TiPb3O5 (space group P2_1) was studied in r²SCAN, on the structure from r²SCANh, of the electrons alone, at long wavelengths, where its r2SCAN refractive index equals 2.235 and its Δn (r2SCAN) equals 0.089.
Within r²SCAN, on the structure from r²SCAN+rVV10, of the electrons alone, at long wavelengths, ScSbTe3 (space group R3m) is found to have a r2SCAN refractive index of 4.239 and a Δn (r2SCAN) of 0.768.
two-layer pseudowollastonite (CaSiO3) was studied in r²SCAN, on the structure from r²SCANh, of the electrons alone, at long wavelengths, where its r2SCAN refractive index equals 1.648 and its Δn (r2SCAN) equals 0.039. Measurements on it find a refractive index of 1.611 (pseudowollastonite, at 589 nm). Measurements on CaSiO3 (wollastonite, P-1) find a size of the birefringence of 0.014 (at 589 nm, gamma minus alpha).
T2-Al2MgC2 was studied in r²SCAN, on the structure from HSE06, of the electrons alone, at long wavelengths, where its r2SCAN refractive index equals 2.695 and its Δn (r2SCAN) equals 0.189.
CuCdAlTe3 (space group C2221) was studied in r²SCAN, on the structure from HSEsol, of the electrons alone, at long wavelengths, where its r2SCAN refractive index equals 2.861 and its Δn (r2SCAN) equals 0.009.